Calculated properties

GFN1-xTB (tight binding) gives Sn₂GeSi₁₁ (space group #1) an electronic density of states near the Fermi level (within about 0.4 eV) of 0.168 states/eV per atom.
HSE06 hybrid DFT predicts that gallium on the boron site in Mo₂FeB₂ (space group #127) (1 of 12 replaced) has an electronic density of states near the Fermi level (within about 0.4 eV) of 0.379 states/eV per atom, a spin polarisation near the Fermi level of 17.89 %, a net spin magnetization integrated over the cell of 17.77 Bohr magnetons and a maximum local spin moment of 2.924 Bohr magnetons.
DFT-LDA gives HfTaSSe3 (space group P3m1) an electronic density of states near the Fermi level (within about 0.4 eV) of 0.383 states/eV per atom.
HSE06 hybrid DFT predicts that nickel on the copper site (site 3 of 3) in Cu₅Si₂S₇ (space group #1) (1 of 10 replaced) has an electronic density of states near the Fermi level (within about 0.4 eV) of 0.202 states/eV per atom, a spin polarisation near the Fermi level of -24.30 %, a net spin magnetization integrated over the cell of 2.993 Bohr magnetons and a maximum local spin moment of 1.571 Bohr magnetons.
MS1 gives ordered Zr₀.₂₅Ti₀.₇₅N (space group #139) an electronic density of states near the Fermi level (within about 0.4 eV) of 0.421 states/eV per atom.
rVV10 predicts that Hf4NbS10 (space group C2/m) has an electronic density of states near the Fermi level (within about 0.4 eV) of 0.288 states/eV per atom, a GH of 26.53 GPa, an E_VRH of 65.48 GPa and a Poisson's ratio νH in the Hill approximation of 0.234.
DFT (PBEsol) predicts that La₂Ni₃PtGe₄ (space group #115) has an electronic density of states near the Fermi level (within about 0.4 eV) of 0.611 states/eV per atom.
DFT (PBEsol) predicts that LaPd (space group #11) (remark: doubtful: it relaxed to a cell whose proportions differ from the given one's by over 8%) has an electronic density of states near the Fermi level (within about 0.4 eV) of 0.763 states/eV per atom.
HSE06 hybrid DFT predicts that a neutral molybdenum vacancy in Ti₄MoRu₃ (space group #123) (32 atoms per supercell) has an electronic density of states near the Fermi level (within about 0.4 eV) of 0.385 states/eV per atom.
HSE06 hybrid DFT predicts that HfTe3 (space group P21/m) has an electronic density of states near the Fermi level (within about 0.4 eV) of 0.219 states/eV per atom.
r2SCAN meta-GGA predicts that Ag₃In (space group #194) (remark: doubtful) has an electronic density of states near the Fermi level (within about 0.4 eV) of 0.308 states/eV per atom.
HSE06 hybrid DFT gives Ir₂NiCu₂Al₃ (space group #35) an electronic density of states near the Fermi level (within about 0.4 eV) of 0.346 states/eV per atom.
r2SCAN meta-GGA gives Ca substituting for Fe (next to 4 Fe and 4 Ga) in D03 Fe3Ga (space group Fm-3m) (1 in 24) an electronic density of states near the Fermi level (within about 0.4 eV) of 0.674 states/eV per atom, a spin polarisation near the Fermi level of -51.57 % and a maximum local spin moment of 2.806 Bohr magnetons.
HSE12s gives Hf₄Ni₃Au (space group #6) an electronic density of states near the Fermi level (within about 0.4 eV) of 0.529 states/eV per atom.
r2SCAN meta-GGA gives germanium on the silicon site in La₄Si₂Sb (space group #122) (1 of 8 replaced) an electronic density of states near the Fermi level (within about 0.4 eV) of 0.698 states/eV per atom.
r2SCAN meta-GGA gives a neutral sulfur vacancy (4-fold site) in Sc₃S₄ (space group #139) (35 atoms per supercell) an electronic density of states near the Fermi level (within about 0.4 eV) of 0.416 states/eV per atom.